## TiRhPtZn (space group I-4m2)
r2SCAN results
volume: 14.3 Å³ per atom

## CsKSnTeSe2 (space group P-1)
r2SCAN+rVV10 results
volume: 38.2 Å³ per atom

## TlMgInCl6 (space group P-31c)
r2SCAN+rVV10 results
volume: 28.4 Å³ per atom

## CoSnO3 (cobalt metastannate) (space group R-3)
r2SCAN+U results
volume: 11.4 Å³ per atom